According to RPBE//rev-vdW-DF2, the reaction Mo((CH3)3CN)2(C2H5)Cl* + H* → Mo((CH3)3CN)2Cl* + C2H6* on Mo(110) (remark: a bond is so stretched that an adsorbate may be little more than its pieces; the barrier may be far too high, as the path may not begin at the reactant's lowest pose) has an activation energy E_a (reference: reactants adsorbed separately) of 1.44 eV.